First-principles data

With r²SCAN, we obtain for orthorhombic Cu2MgGeSe4 (space group Pmn21) a magnetic moment per atom of 0.00 μB/atom.

Calculations on rhombohedral K2NiO2 (space group R-3m) with r²SCAN yield a magnetic moment per atom of 0.00 μB/atom.

With PBEsol, we obtain for hexagonal Zr2Nb2Cu3 (space group P6/mmm) a magnetic moment per atom of 0.00 μB/atom.

Calculations on hexagonal ThOs3B2 (space group P6/mmm) with r²SCAN yield a magnetic moment per atom of 0.00 μB/atom.

Calculations on monoclinic RbAl2F7 (space group P2/m) with PBE0 yield a magnetic moment per atom of 0.00 μB/atom.

With HSE06, we obtain for tetragonal Cu2MgO2 (space group P41212) a magnetic moment per atom of 0.00 μB/atom.

With r²SCAN, we obtain for Ba3EuO3Cl3 (space group R3) (remark: the magnetic order is undecided) a magnetic moment per atom of 0.60 μB/atom.

Calculations on orthorhombic Ti3N3Br2Cl (space group Pmm2) with r2SCAN+D3 yield a magnetic moment per atom of 0.00 μB/atom.

With r2SCAN+D4, we obtain for CuAu-type LiBi a magnetic moment per atom of 0.00 μB/atom.

With r²SCAN, we obtain for Ni3Al4Si3 (space group Im-3m) a magnetic moment per atom of 0.00 μB/atom.

Calculations on monoclinic MgMnF4 (space group P21/c) with r2SCAN+U+rVV10 yield a magnetic moment per atom of 0.00 μB/atom.

With r2SCAN+rVV10, we obtain for alpha-BeSO4 a magnetic moment per atom of 0.00 μB/atom.

Calculations on tetragonal CrWCl4F2 (space group P4/m) with r2SCAN+U yield a magnetic moment per atom of 0.00 μB/atom.

With r2SCAN+rVV10, we obtain for cubic N4Te3 (space group Fm-3m) a magnetic moment per atom of 0.00 μB/atom.

Calculations on monoclinic MnSeI (space group C2/m) with r2SCAN+rVV10 (remark: the magnetic order is undecided) yield a magnetic moment per atom of 1.33 μB/atom.

With r2SCANh, we obtain for orthorhombic SrCa2PN (space group Pnma) a magnetic moment per atom of 0.00 μB/atom.

Calculations on trigonal CsYCd2Se4 (space group P3m1) with r²SCAN yield a magnetic moment per atom of 0.00 μB/atom.

Calculations on orthorhombic Rb2AgAuF8 (space group Fmmm) with r²SCAN yield a magnetic moment per atom of 0.00 μB/atom.

Calculations on Cu2WO4 (space group Fmm2) with HSE06 yield a magnetic moment per atom of 0.00 μB/atom.

With r²SCAN, we obtain for tetragonal Nb2Mo2Co7Ga4 (space group P-421m) a magnetic moment per atom of 0.47 μB/atom.

Calculations on orthorhombic LaPt2Al (space group Cmcm) with PBEsol yield a magnetic moment per atom of 0.00 μB/atom.

Calculations on cubic Zr3Ag (space group Pm-3n) with r²SCAN yield a magnetic moment per atom of 0.00 μB/atom.

With r²SCAN, we obtain for trigonal CrWMoO6 (space group P312) a magnetic moment per atom of 0.00 μB/atom.

Calculations on rhombohedral LiPbF3 (space group R3c) with r²SCAN yield a magnetic moment per atom of 0.00 μB/atom.

With r²SCAN, we obtain for WMoPt2 (space group Pmm2) a magnetic moment per atom of 0.00 μB/atom.

Calculations on trigonal LuGaWO6 (space group P312) with HSE06 yield a magnetic moment per atom of 0.00 μB/atom.

With r²SCAN, we obtain for B2 PdBe (space group Pm-3m) a magnetic moment per atom of 0.00 μB/atom.

With r2SCAN+U, we obtain for KMnSn3O8 (space group Cm) (remark: the magnetic order is undecided) a magnetic moment per atom of 0.31 μB/atom.

Calculations on LuIn4 (space group Cmmm) with r²SCAN yield a magnetic moment per atom of 0.00 μB/atom.

Calculations on monoclinic NaOsTeO6 (space group P2/c) with r2SCAN+rVV10 yield a magnetic moment per atom of 0.00 μB/atom.

With r2SCAN+rVV10, we obtain for monoclinic Cs3BiCl6 (space group P21/c) a magnetic moment per atom of 0.00 μB/atom.

With r2SCAN+U, we obtain for CrTiSiO5 (space group C2) a magnetic moment per atom of 0.00 μB/atom.